Simulation summary

formula  symmetry  case  theory  remark  result
NbAs2  C2/m  neutral Nb interstitial, As-rich environment, 36 atoms per supercell  PBEsol  doubtful: it includes the strain energy of another functional's geometry  defect formation enthalpy ΔH_f 3.62 eV
Zn4TeSe2O  P-42m  -  PBE  -  E_f -0.68 eV atom⁻¹